TaF4 adsorbed on N-terminated ε-TaN(10-11) / rev-vdW-DF2 / shortest bond from adsorbate Ta to surface N: 2.12 Å / shortest bond from adsorbate Ta to surface Ta: 2.75 Å / shortest bond from adsorbate F to surface Ta: 2.10 Å / longest Ta-F bond length within the adsorbate: 2.13 Å